DFT results

| formula | symmetry | case | theory | remark | E_vac − E_VBM [eV] |
|---|---|---|---|---|---|
| Ca2LaSbO6 | P21/c | (001) surface, 4.1 Å film | GGA-PBEsol | - | 3.87 |
| MgGeSb2 | P3m1 | (11-20) surface, 4.4 Å film | GGA-PBEsol | - | 5.12 |
| Sr₂SnO₄(110) surface | Cmce, orthorhombic | 7.8 Å slab | WC | - | 4.87 |
| Li₂BrI(010) surface | Cm, monoclinic | 6.5 Å slab | r2SCAN+D3(BJ)-ATM | - | 6.76 |
| NaAsS₂(100) surface | C2/c, monoclinic | 13.2 Å slab | r²SCAN | - | 5.21 |
| Y₄N₂S₂Se(010) surface | C2/m, monoclinic | 7.6 Å slab | r²SCAN | - | 4.59 |
| YAsS | Pnma | (010) surface, 3.8 Å film | SCAN+rVV10 | - | 5.41 |
| ScInS₂(112̄0) surface | R3̄m, rhombohedral | 7.4 Å slab | GGA-PBEsol | - | 4.57 |
| hexagonal Gd₂O₃(112̄0) surface | - | 7.4 Å slab | GGA-PBEsol | - | 4.05 |
| CdHg₂Zn₂Se₅(112̄0) surface | R3m, rhombohedral | 4.2 Å slab | GGA-PBEsol | - | 5.61 |
| SrLaAgSe₃(010) surface | P2₁/m, monoclinic | 8.5 Å slab | r²SCAN | - | 5.09 |
| In₄GaPAs₄(010) surface | Cm, monoclinic | 8.4 Å slab | GGA-PBEsol | - | 5.00 |
| Sn2PtS5Se | Cm | sheet, 2 layers | rVV10 | doubtful | 6.09 |
| Mg2SeTe | R-3m | (11-20) surface, 10.0 Å film | MS0 | - | 4.83 |
| SrZnAsF | - | (100) slab, roughly 8 Å in thickness, outermost As sites occupied by Bi | HSEsol | - | 3.13 |
| SnN₂(001) surface | Pa3̄, cubic | 7.6 Å slab | r²SCAN | - | 4.19 |